Calculations on interstitial Ir in Ta4N3 in I4/mmm (vacancy-ordered rock-salt structure) with r²SCAN yield a net Bader charge of iridium of -1.58 e, a local magnetic moment on Ir of 0 Bohr magnetons, a relaxation volume of 18.2 Å3 and a minimum Ir-Ta distance of 2.34 Å.
With r2SCAN on r2SCAN+rVV10 geometries, we obtain for a surface Ir atom (bonded to H and 9 Ir, and to Si of the adsorbate; 0.1 Å above the adsorbate-free surface's top heavy atom; one of 3 alike) beside the adsorbed product of the step SiH3* → SiH2* + H* (earlier: SiH4 dissociates at its bond to H) on bare Ir(111) slab (coverage = 0.98/nm2) (remark: one H had left the Si atom beforehand, which the equation doesn't show; the product may have lower forms) a ground-state Bader charge of Ir of -0.45 e, a Bader atomic charge q(Ir) in the core-hole final state, hole charge counted of -0.54 e and an initial-state ΔBE(Ir 4f7/2) range across like atoms (max − min) of 0.18 eV.